| crystal | space group | system | functional | remark | ¹⁷O NQCC [MHz] | site spin magnetisation (Voronoi-cell integration) [electrons] |
|---|---|---|---|---|---|---|
| argutite (GeO₂) | - | mercury atom occupying a germanium lattice site, charge 0, spin 1, about D2h symmetry, nucleus: O with 2 Ge at 1.84 to 1.87 Å and 1 Hg at 2.08 Å, 2.08 Å from the atom with the most spin, mean of 4 alike | r²SCAN on HSE06 geometries | - | 9.15 | 0.220 |
| corundum (Al₂O₃) | - | magnesium atom occupying an aluminum lattice site neighboring a magnesium atom occupying an aluminum lattice site, charge 0, spin 1, about Ci symmetry, nucleus: O with 4 Al at 1.85 to 2.00 Å, 2.62 Å from the atom with the most spin, mean of 2 alike | r²SCAN on HSE06 geometries | - | 2.02 | 0.031 |
| MgO | Fm3̄m, no. 225 | boron atom occupying a magnesium lattice site neighboring hydrogen in an interstitial position, charge +1, spin 1/2, about Cs symmetry, nucleus: O with 1 H at 1.15 Å and 5 Mg at 2.12 to 2.14 Å, 2.62 Å from the atom with the most spin | r²SCAN on HSE06 geometries | this charge is never the stable one | -4.93 | 0.157 |
| ferroelectric orthorhombic HfO₂ | - | fluorine atom occupying an oxygen lattice site neighboring a silicon atom occupying a hafnium lattice site, charge 0, spin 1/2, on the O site with 3 Hf at a mean 2.10 Å, about C1 symmetry, nucleus: O with 1 Si at 1.70 Å and 2 Hf at 2.10 to 2.23 Å, 1.7 Å from the atom with the most spin | r²SCAN on HSE06 geometries | this charge is never the stable one; the electron may be partly the host's own | -3.14 | 0.038 |
| alpha-quartz SiO₂ | P3₂21, no. 154 | gallium atom occupying a silicon lattice site neighboring a sulfur atom occupying an oxygen lattice site, charge 0, spin 1/2, about C1 symmetry, nucleus: O with 2 Si at 1.62 Å, 3.08 Å from the atom with the most spin | r²SCAN on HSE06 geometries | - | -5.12 | 0.030 |
| bixbyite In₂O₃ | Ia3̄, no. 206 | nitrogen atom occupying an oxygen lattice site, charge +2, spin 1/2, about C1 symmetry, nucleus: O with 1 N at 1.39 Å and 2 In at 2.21 to 2.48 Å, 1.39 Å from the atom with the most spin | r²SCAN on HSE06 geometries | - | -10.8 | 0.249 |
| HfSiO₄ | I4₁/amd, no. 141 | fluorine atom occupying an oxygen lattice site neighboring a lanthanum atom occupying a hafnium lattice site, charge -1, spin 1/2, about Cs symmetry, nucleus: O with 1 Si at 1.64 Å and 2 Hf at 2.12 to 2.17 Å, 2.88 Å from the atom with the most spin | r²SCAN on HSE06 geometries | this charge is never the stable one | -2.54 | 0.067 |
| β-Ga₂O₃ | C2/m, no. 12 | germanium atom occupying a gallium lattice site neighboring a titanium atom occupying a gallium lattice site, charge +1, spin 1/2, on the Ga site with 4 O at a mean 1.84 Å and the Ga site with 6 O at a mean 2.00 Å, about C1 symmetry, nucleus: O with 2 Ga at 1.82 to 1.94 Å and 1 Ti at 2.00 Å, 2.0 Å from the atom with the most spin | r²SCAN on HSE06 geometries | - | -3.91 | 0.019 |
| m-ZrO₂ | - | carbon atom occupying an oxygen lattice site neighboring a germanium atom occupying a zirconium lattice site, charge +1, spin 1/2, on the O site with 4 Zr at a mean 2.21 Å, about C1 symmetry, nucleus: O with 3 Zr at 2.09 to 2.22 Å, 2.83 Å from the atom with the most spin | r²SCAN on HSE06 geometries | this charge is never the stable one | 0.84 | 0.009 |
| A-La₂O₃ | - | chromium atom occupying a lanthanum lattice site, charge 0, spin 3/2, about Cs symmetry, nucleus: O with 1 Cr at 1.86 Å and 3 La at 2.37 to 2.39 Å, 1.86 Å from the atom with the most spin | r²SCAN on HSE06 geometries | - | -3.49 | 0.045 |
| ordered Hf₀.₅Zr₀.₅O₂ | Pc, no. 7 | nitrogen atom occupying an oxygen lattice site neighboring a nitrogen atom occupying an oxygen lattice site, polar orthorhombic phase, Hf and Zr in alternate (001) planes, charge -1, spin 1/2, on the O site with 2 Hf and 1 Zr at a mean 2.11 Å and the O site with 2 Hf and 2 Zr at a mean 2.19 Å, about C1 symmetry, nucleus: O with 2 Hf at 2.04 to 2.16 Å and 1 Zr at 2.15 Å, 2.68 Å from the atom with the most spin | r²SCAN on HSE06 geometries | this charge is never the stable one | 1.55 | 0.045 |
| wurtzite ZnO | P6₃mc, no. 186 | nickel atom occupying a zinc lattice site, charge 0, spin 1, about Cs symmetry, nucleus: O with 4 Zn at 1.97 to 1.98 Å, 4.97 Å from the atom with the most spin, mean of 2 alike | r²SCAN on HSE06 geometries | - | -0.14 | 0.003 |